When Bi5AsSe3Te3 (space group P3m1) (+1% (0001) biaxial strain) is calculated with PBE+D3(BJ), the strain energy per atom is 1.248 meV per atom and the average in-plane normal stress (+ tensile, − compressive) is 0.729 GPa.
We ran r²SCAN on W2Si3C5 (space group I-4m2) (-3% biaxial strain in the (001) plane) (remark: doubtful) and found that its strain energy per atom is 25.87 meV per atom.
When epsilon-Ag3Sn (space group Pmmn) (+3% (010) biaxial strain) is calculated with PBEsol (remark: doubtful), the strain energy per atom is 14.61 meV per atom.
We ran GFN1-xTB (tight binding) on In6As3SbP2 (space group P31m) (-3% [0001] uniaxial strain, lateral dimensions fixed) and found that its strain energy per atom is 8.179 meV per atom and its σ (uniaxial, tension positive) is -3.091 GPa.